Computed values

Compound  Symmetry  System  Functional  Remark  Result
Nb4Ru5Zn(110) surface  P4/mmm  8.9 Å thin film  r2SCAN  -  surface energy 2.06 J m⁻²
BaTi4S8  R-3m  -  BLYP  doubtful: it includes the strain energy of another functional's geometry  ΔHf -1.56 eV atom⁻¹
Cd8SSe2Te5  Pmm2  Sb substituting for Te (site 1 of 3), 1 in 10  SCAN  -  computed E_gap (HOMO-LUMO) 0.000 eV
GaAl3PSb3  Amm2  -  PBEsol  -  ΔHf -0.18 eV atom⁻¹